Calculated properties

| formula | system | method | remark | result |
|---|---|---|---|---|
| the aqueous cleavage of the Si-N bond of SiF2-NH in the ring SiF2NH(SiH2NH)3 (a cluster model of silicon nitride) by OH⁻ | 3 further explicit waters, etchant at 1 mol/L, associative path | r²SCAN-D4/SMD//B3LYP-D4 | this method missed its lab check | relative Gibbs energy of the pre-reactive complex (25 °C, separated reactants as zero) 24.4 kJ mol⁻¹; ΔG of TS1 for Si-O bond formation at 25 °C with respect to the separate reactants 37.5 kJ mol⁻¹; Gibbs energy change from the separated reactants to the first intermediate (adduct) at 25 °C 21.4 kJ mol⁻¹; G(INT2, adduct) − G(separated reactants) at 25 °C -44.9 kJ mol⁻¹; Gibbs energy ΔG at 25 °C of the third intermediate (an adduct) referenced to infinitely separated reactants 0.7 kJ mol⁻¹; Gibbs energy ΔG of the fourth TS (silicon–nitrogen bond cleavage and hydrogen transfer) relative to the separate reactants at 25 °C 7.9 kJ mol⁻¹ |
| the aqueous oxidation of the Si-Ge bond of Si(GeH3)(SiH3)(OH)-GeH3 (a cluster model of SiGe) by H2O2 | 3 further explicit waters, etchant at 1 mol/L, multistep oxidation | PBE0-D3(BJ)/SMD//B3LYP-D4 | this method missed its lab check | relative Gibbs energy of the pre-reactive complex (25 °C, separated reactants as zero) 13.7 kJ mol⁻¹; ΔG of the adduct intermediate with respect to the separate reactants at 25 °C 73.5 kJ mol⁻¹; Gibbs free energy of TS2 relative to the free reactants at 25 °C (Ge–O forms, Si–Ge breaks, O–O breaks and 4 H transfers) 83.5 kJ mol⁻¹; relative Gibbs energy of the post-reaction complex (25 °C, separated reactants as zero) -412.9 kJ mol⁻¹ |
| V-O bond-breaking step in wet etching of V2O5 (modeled by the VO(OH)2-OVO(OH)2 cluster) by liquid water | hydrolysis in pure water, 3 additional explicit water molecules | LC-ωPBE-D3(BJ)/SMD//B3LYP-D4 | this method missed its lab check; includes the metal's uptake of water; the metal may hold too few waters; forms with a further bridge, which can be much lower, were left out | relative Gibbs energy of the pre-reactive complex (25 °C, separated reactants as zero) 18.5 kJ mol⁻¹; Gibbs free energy of activation for V–O bond cleavage at 25 °C relative to the separated reactants 46.1 kJ mol⁻¹ |
| aluminum silicate model compound SiF3-OAl(OH)2(H2O) undergoing Si–O cleavage by H3PO4 in aqueous medium | 3 extra explicit H2O, [etchant] = 1 M, associative pathway | ωB97M-V/C-PCM//B3LYP-D4 | this method missed its lab check; includes the metal's uptake of water; the metal may hold too few waters; forms with a further bridge, which can be much lower, were left out | relative Gibbs energy of the pre-reactive complex (25 °C, separated reactants as zero) -22.1 kJ mol⁻¹; free energy of TS1 (Si–O formation with H transfer) relative to the isolated reactants at 25 °C -1.5 kJ mol⁻¹; Gibbs energy change from the separated reactants to the first intermediate (adduct) at 25 °C -27.8 kJ mol⁻¹; Gibbs free energy of TS2 (2 H transfers) relative to the separated reactants at 25 °C 11.2 kJ mol⁻¹; G(INT2, adduct) − G(separated reactants) at 25 °C -1.7 kJ mol⁻¹; ΔG(TS3, Si–O formation) vs. separated reactants at 25 °C -5.2 kJ mol⁻¹ |
| H3PO4-assisted Si-Ge hydrolysis step in aqueous etching of SiGe (modeled by the SiH2(OH)-GeH3 cluster) | 3 additional explicit water molecules, 1 M etchant, direct pathway without adduct formation | ωB97M-V/SMD//B3LYP-D4 | this method missed its lab check | relative Gibbs energy of the pre-reactive complex (25 °C, separated reactants as zero) 20.5 kJ mol⁻¹; Gibbs energy of the first transition state relative to the separated reactants (Si-O forms, Si-Ge breaks and 2 H transfers, 25 °C) 98.2 kJ/mol; ΔG(INT) relative to isolated reactants (bond cleaved, new group on central atom, T = 25 °C) 74.9 kJ mol⁻¹; relative Gibbs energy of the post-reaction complex (25 °C, separated reactants as zero) -67.2 kJ mol⁻¹ |
| Ge–Si bond oxidation in Ge(SiH3)2(OH)-SiH3 (SiGe model cluster) by aqueous ClO⁻ | with 3 extra water molecules treated explicitly, 1 mol L⁻¹ etchant, oxidation via a multistep mechanism | PBE0-D3(BJ)/SMD//B3LYP-D4 | this method missed its lab check | relative Gibbs energy of the pre-reactive complex (25 °C, separated reactants as zero) 17.7 kJ mol⁻¹; ΔG of TS1 for Si-O bond formation at 25 °C with respect to the separate reactants 39.1 kJ mol⁻¹; free energy ΔG_int at 25 °C of the reaction intermediate prior to bond scission relative to the free reactants 28.6 kJ mol⁻¹; Gibbs energy of the second transition state relative to the separated reactants (Ge-O forms, Ge-Si breaks and O-Cl breaks, 25 °C) 32.3 kJ/mol; relative Gibbs energy of the post-reaction complex (25 °C, separated reactants as zero) -383.3 kJ mol⁻¹ |
| the aqueous cleavage of the Si-Si bond of SiH3-SiH3 (a cluster model of silicon) by HF | 2 further explicit waters, etchant at 1 mol/L, associative path | ωB97M-V/C-PCM//B3LYP-D4 | this method missed its lab check | relative Gibbs energy of the pre-reactive complex (25 °C, separated reactants as zero) 33.8 kJ mol⁻¹; free energy of activation from the separated reactants to the first transition state at 25 °C (Si–F bond formation with 2 hydrogen transfers) 137.0 kJ mol⁻¹; ΔG of the adduct intermediate with respect to the separate reactants at 25 °C 131.6 kJ mol⁻¹; ΔG(TS2) vs. separated reactants (Si-Si breaks, H transfer, 25 °C) 135.1 kJ mol⁻¹; relative Gibbs energy of the post-reaction complex (25 °C, separated reactants as zero) -65.0 kJ mol⁻¹ |
| aqueous-phase scission of the zirconium–oxygen bond in Zr(OH)3-OZr(OH)3 (a molecular model for ZrO2) by the F⁻ ion | 3 additional explicit water molecules, 1 M etchant, pathway in which the metal first binds the incoming group | LC-ωPBE-D3(BJ)/SMD//B3LYP-D4 | this method missed its lab check; includes the metal's uptake of water; the metal may hold too few waters; forms with a further bridge, which can be much lower, were left out | relative Gibbs energy of the pre-reactive complex (25 °C, separated reactants as zero) -29.7 kJ mol⁻¹; ΔG of TS1 for Zr-F bond formation at 25 °C with respect to the separate reactants -17.7 kJ mol⁻¹; free energy at 25 °C of the intermediate with the bond unbroken and a new non-aqua ligand on the metal centre, relative to the isolated reactants -96.7 kJ mol⁻¹; relative free energy of TS2 at 25 °C (Zr-O cleavage, separated reactants taken as zero) -43.5 kJ mol⁻¹ |
| aqueous cleavage of the Si-P bond of SiH2(OH)-PH2 (a cluster model of phosphorus-doped silicon) by HF with H3O⁺ | 3 extra explicit H2O, [preassociated etchant] = 1 M, associative mechanism | PBE0-D3(BJ)/SMD//B3LYP-D4 | this method missed its lab check | relative Gibbs energy of the pre-reactive complex (25 °C, separated reactants as zero) 20.8 kJ mol⁻¹; free energy of activation from the separated reactants to the first transition state at 25 °C (Si–F bond formation with 2 hydrogen transfers) 51.0 kJ mol⁻¹; Gibbs energy change from the separated reactants to the first intermediate (adduct) at 25 °C 17.5 kJ mol⁻¹; free energy of the hydrogen-transfer transition state TS2 with respect to the isolated reactants at 25 °C 42.9 kJ mol⁻¹; G(INT2, adduct) − G(separated reactants) at 25 °C 15.7 kJ mol⁻¹; Gibbs energy ΔG at 25 °C of the third intermediate (an adduct) referenced to infinitely separated reactants 4.4 kJ mol⁻¹ |
| aqueous-phase scission of the silicon–oxygen bond in SiF3-OSi(OH)3 (a molecular model for SiO2) by the F⁻ ion | +1 explicit H2O, [etchant] = 1 M, associative route | ωB97M-V/C-PCM//B3LYP-D4 | this method missed its lab check; with so few waters the separated reactants lie too high, so the etchant seems too reactive | relative Gibbs energy of the pre-reactive complex (25 °C, separated reactants as zero) -21.5 kJ mol⁻¹; ΔG of TS1 for Si-F bond formation at 25 °C with respect to the separate reactants -20.1 kJ mol⁻¹; Gibbs energy change from the separated reactants to the first intermediate (adduct) at 25 °C -77.3 kJ mol⁻¹; ΔG of TS2 vs. separated reactants (Si–O formation, 25 °C) -56.0 kJ mol⁻¹; G(INT2, adduct) − G(separated reactants) at 25 °C -65.4 kJ mol⁻¹; Gibbs free energy of TS3 (Si-O bond cleavage and H transfer) relative to the separated reactants at 25 °C -6.9 kJ mol⁻¹ |
| Sn-O hydrolysis step in acidic wet etching of SnO2 (modeled by the SnF3-OSn(OH)3 cluster) with aqueous H3O⁺ | hydrolysis reaction, 3 additional explicit waters, etchant concentration 1 mol/L | ωB97M-V/SMD//B3LYP-D4 | this method missed its lab check; includes the metal's uptake of water; the metal may hold too few waters; forms with a further bridge, which can be much lower, were left out | relative Gibbs energy of the pre-reactive complex (25 °C, separated reactants as zero) -154.0 kJ mol⁻¹; Gibbs energy of the transition state relative to the separated reactants (Sn-O breaking and H transfer, 25 °C) -88.6 kJ mol⁻¹; relative Gibbs energy of the post-reaction complex (25 °C, separated reactants as zero) -121.1 kJ mol⁻¹ |
| Si-Ge bond-breaking step in wet etching of SiGe (modeled by the SiH2(GeH3)-GeH3 cluster) by liquid water | model with 6 extra explicit waters, reacting associatively in pure water | r²SCAN-D4/SMD//B3LYP-D4 | this method missed its lab check | relative Gibbs energy of the pre-reactive complex (25 °C, separated reactants as zero) 25.0 kJ mol⁻¹; Gibbs energy change from the separated reactants to the first intermediate (adduct) at 25 °C 85.1 kJ mol⁻¹; relative free energy of TS2 at 25 °C (Si-Ge cleavage, separated reactants taken as zero) 97.3 kJ mol⁻¹; Gibbs free energy of the second intermediate (bond cleaved, new group on the central atom) relative to the separated reactants at 25 °C 83.7 kJ mol⁻¹; relative Gibbs energy of the post-reaction complex (25 °C, separated reactants as zero) -25.9 kJ mol⁻¹ |